r2SCAN meta-GGA run on GaZn4 in C2/m finished: theoretical bandgap energy = 0.00 eV